First-principles data

1. TiMgNa2Se4 (I-4, no. 82), at p = 1 GPa: r2SCAN meta-GGA lowest Γ-point phonon frequency excluding acoustic modes (imaginary reported as negative) 49.61 cm⁻¹
2. zinc-blende lanthanum nitride: PET-MAD-S 1.6 (machine-learned potential) Tr(κL)/3 at 300 K 54.91 W m⁻¹ K⁻¹, directionally averaged lattice thermal conductivity at 300 K without isotope scattering 54.92 W m⁻¹ K⁻¹